DFT results

Within PBEsol ΔSCF on r2SCAN+rVV10 geometries, a Ga atom (bonded to 3 C) of gaseous triisopropylgallium (Ga(iPr)3) (free gas-phase molecule) (remark: its lab check passed, but lacked some of these elements; its calibration, in a metal, may not carry over) is found to have a Ga 2p3/2 ionization potential (IP, relative to vacuum, aligned to one experimental line) of 1122.43 eV.
A Zn atom (bonded to 4 O; 3.46 Å from the defect) at an O vacancy (charge 0; the missing O was bonded to 4 Zn; nearest metals Zn at 1.5 Å, Zn at 1.8 Å, Zn at 2.0 Å, Zn at 2.4 Å and Zn at 3.2 Å) in amorphous In-Zn oxide (In:Zn = 1:5) was studied in LAK on r2SCAN geometries (remark: such values missed their lab check; a learned potential made the glass), where its ⁶⁷Zn C_Q equals -18.3 MHz.
Within scalar-relativistic MP2, an isolated pair of neutral F and Cd atoms (lowest electronic state found, relative to the separate atoms) (remark: not checked against measurements) is found to have an interaction energy ΔE$_{int}$ at 1.8 Å of -2.226 eV.
one substitutional fluorine atom on the titanium sublattice 2.8 Å beneath the Si/Ti-terminated (131) facet of TiSi$_{2}$ in the C54 structure (axis convention a < b < c, F relaxes away from the substitutional site) was studied in r2SCAN+rVV10 on rescaled rev-vdW-DF2 geometries (remark: the same calculation in rev-vdW-DF2 missed its lab check on pure metals; a host atom moved far off its site; reference state: a host atom moved far off its site), where its seg. energy (ref. like site at depth 4.6 Å, negative favors this site) equals -0.31 eV.
Within transition-state theory on rev-vdW-DF2 on r2SCAN+rVV10 geometries, one Ne atom in amorphous hydrogenated carbon (a-C:H) containing 36 at.% hydrogen (C$_{96}$H$_{54}$ model) (remark: not checked against measurements; the glass is a bond-switching model; uncertain by an order of magnitude or more; a real film may be far more permeable) is found to have a dilute-gas permeability at 25 °C (log10 of the value in mol/(m s Pa), median of 5 cells) of -29.2, a dilute-gas permeability at 200 °C (log10 of the value in mol/(m s Pa), median of 5 cells) of -23.4 and a dilute-gas permeability at 400 °C (log10 of the value in mol/(m s Pa), median of 5 cells) of -20.5.
Within scalar-relativistic r2SCAN, the K + Pd system (two neutral atoms in free space) (lowest-energy state found, μ > 0 for Pd(δ+) polarity) is found to have a dipole at 1.2 Å internuclear separation of -2.32 D, a dipole at 1.3 Å internuclear separation of -3.11 D, a dipole at 1.4 Å internuclear separation of -3.84 D, a dipole at 1.5 Å internuclear separation of -4.44 D, a dipole at 1.6 Å internuclear separation of -4.92 D and a dipole at 1.8 Å internuclear separation of -5.52 D.
The reaction O-H* + HfI4 → O-HfI3* + HI at a full inhibitor layer of aniline (bound by aniline + OH* → C6H6N* + H2O; 4.2 per nm²) on amorphous HfO$_{2}$ with 6.7 OH per 100 Å² of surface (in-plane cell area 1.19 nm², pressure of the gas 10 Pa) was studied in transition-state theory on ωB97M-V//r2SCAN+rVV10 (remark: not checked against measurements; a higher saddle may lie on the way; one patch of a glass that a learned potential made; with estimated vibrations), where its log10 k$_{fwd}$ (k$_{fwd}$ in s⁻¹, adsorbed reactant) at 250 °C equals -9.1.
Within r2SCAN+rVV10//rev-vdW-DF2, Al(acac)Cl2 adsorbed on Al/Ir-terminated IrAl(110) (acac: acetylacetonate) (remark: the same calculation in rev-vdW-DF2 missed its lab check on binding energies; some starts fell apart, so it may be short-lived) is found to have a free energy of adsorption with harmonic vibrational contributions at 200 °C and 10 Pa of -0.52 eV, a free energy of adsorption with harmonic vibrational contributions at 300 °C and 10 Pa of -0.18 eV and a free energy of adsorption with harmonic vibrational contributions at 400 °C and 10 Pa of 0.16 eV.
A Ga atom (bonded to 4 O at 1.82 to 1.92 Å) in amorphous InGaZnO$_{4}$ with a low mass density of 5.24 g cm⁻³ (defect-free, melt-quenched sample 4) was studied in HSE06 on r2SCAN geometries (remark: such values missed their lab check; a learned potential made the glass), where its ⁷¹Ga quadrupolar coupling constant C_Q equals 22.1 MHz.
The reaction Ru(dmbd)(CO)3 → Ru(dmbd)(CO)2* + CO (Ru(dmbd)(CO)3 = tricarbonyl(2,3-dimethylbutadiene)ruthenium) at a full inhibitor layer of acetic acid (bound by AcOH + OH* → C2H3O2* + H2O; 3.4 per nm²), less one molecule per cell, on amorphous SiO$_{2}$ with 4.1 OH per 100 Å² of surface (A = 1.45 nm² per cell) was studied in ωB97M-V//r2SCAN+rVV10 (remark: not checked against measurements; one patch of a glass that a learned potential made; the slab has a lower form), where its apparent activation energy relative to the separated reactants equals 0.80 eV, its E$_{a}$ from the adsorbed state equals 1.58 eV, its ΔE, separated reactants → adsorbed products equals 0.68 eV and its ΔE, separated reactants → separated products equals 0.85 eV.
the Be + Si system (two neutral atoms in free space) (lowest-energy electronic state found) was studied in scalar-relativistic r2SCAN, where its energy of the second-lowest electron configuration found relative to the lowest at r = 0.25 Å equals 0.80 eV, its energy of the second-lowest electron configuration found relative to the lowest at r = 0.5 Å equals 0.47 eV, its energy of the second-lowest electron configuration found relative to the lowest at r = 0.6 Å equals 0.41 eV, its energy of the second-lowest electron configuration found relative to the lowest at r = 0.7 Å equals 0.89 eV, its energy of the second-lowest electron configuration found relative to the lowest at r = 0.9 Å equals 0.93 eV and its energy of the second-lowest electron configuration found relative to the lowest at r = 1 Å equals 0.62 eV.
the Σ19 (331)[1-10] symmetric tilt grain boundary in bcc Ta was studied in r²SCAN (remark: may depend on the cell's size), where its shortest tantalum-tantalum distance equals 2.62 Å.
Cu at the Ga position (Cu$_\text{Ga}$) in beta-gallium oxide (C2/m, #12) (charge 0, spin 1, on the Ga site with 6 O at a mean 2.00 Å, about Cs symmetry, nucleus: O with 3 Ga at 1.87 to 2.08 Å and 1 Cu at 1.98 Å, 1.98 Å from the atom with the most spin) was studied in DD-PBE0 on HSE06 geometries, where its ¹⁷O A$_{iso}$ equals -26.6 MHz, its anisotropic part b of the ¹⁷O hyperfine interaction (A∥ = a$_{iso}$ + 2b) equals -13.0 MHz and its spin density integrated over the atom's Voronoi cell equals 0.143 electrons.
AlN in the flat-layer P6_3/mmc-type hexagonal structure (planarity imposed), 20.8% of cation sites occupied by Sc (cell and ions relaxed to zero stress, single Al$_{38}$Sc$_{10}$N$_{48}$ SQS cell) was studied in r²SCAN (remark: the same calculation in HSE06 missed its lab check), where its computed band gap (counting any defect levels) equals 2.47 eV.
Within transition-state theory on rev-vdW-DF2//r2SCAN+rVV10, 1-octanethiol adsorbed on amorphous Al$_{2}$O$_{3}$ with 7.2 OH per 100 Å² of surface (in-plane cell area 2.22 nm², pressure of the gas 10 Pa) (remark: not checked against measurements; one patch of a glass that a learned potential made; the slab has a lower form) is found to have a log10 of the equilibrium fractional coverage of the molecular (non-dissociated) precursor state at 250 °C, ignoring its reactions of -5.1.
The reaction Be (adatom) + Ga (top layer) → Be (top layer) + Ga (adatom) (an adatom's exchange into the top layer) on clean GaN(10-10) (1.32 nm² cell) was studied in ωB97M-V//r2SCAN+rVV10 (remark: not checked against measurements), where its activation energy barrier (E$_{a}$) equals 0.52 eV and its reverse reaction barrier equals 2.61 eV.